ZrS2 (P63mc) (+0.5% biaxial strain in the (0001) plane) was studied in r²SCAN+rVV10, where its electron effective mass equals 0.73 m_e.
Within vdW-DF3-opt2, alpha-tungstia (P4/nmm, #129) (+4.5% [100]/[001] shear strain) (remark: doubtful) is found to have an electron effective mass of 0.25 m_e. Experimentally, unstrained WO3 (P21/c) has an electron mass of 0.9 m_e (298 K, approximate value).
RbB3S5 (P1) was studied in DFT-HSE06, where its electron effective mass equals 1.11 m_e.
HfZrMo4O16 (C2/m) (+3% uniaxial strain along [100]) was studied in DFT-PBEsol (remark: doubtful), where its electron effective mass equals 0.93 m_e.
Ga2N5Sc2Y (R3m, #160) (constrained to the YSc2In2N5 lattice) was studied in DFT-PBEsol, where its electron effective mass equals 0.45 m_e.
Within N12, KOTl (C2/m, #12) is found to have an electron effective mass of 0.41 m_e.
Within DFT-PBEsol, BiSc3O6 (R-3) is found to have an electron effective mass of 1.48 m_e.
C4H10N12O8 (C2/c, #15) (P = 3 GPa) was studied in rVV10, where its electron effective mass equals 7.70 m_e.
Mg2O8P2Sr (R-3, #148) was studied in DFT-r2SCAN, where its electron effective mass equals 0.44 m_e.
Within SCAN+rVV10, NaAlSe2 (I-42d) (-0.8% uniaxial strain along [110]) is found to have an electron effective mass of 0.24 m_e.
Within revTPSS, zirconium(IV) oxide (Pca21, #29) (ε_biax = +1.5% in the (010) plane) (remark: doubtful) is found to have an electron effective mass of 1.30 m_e.
Mg2SnSiN4 (I-42m) (at 1.5 GPa) was studied in DFT-r2SCAN, where its electron effective mass equals 0.26 m_e.
Within MVS, Ca3STe2 (P-3m1, #164) is found to have an electron effective mass of 0.38 m_e.
Within SCAN, GaAl2B2As5 (R3m) is found to have an electron effective mass of 0.13 m_e.
Within vdW-DF-cx, BrF2Rb (R-3m, #166) is found to have an electron effective mass of 1.23 m_e.
Within HSE06+D3(BJ), C16H12N2O8PtS4 (P-1, #2) (P = 2 GPa) (remark: doubtful: the cell isn't fully relaxed) is found to have an electron effective mass of 1.17 m_e.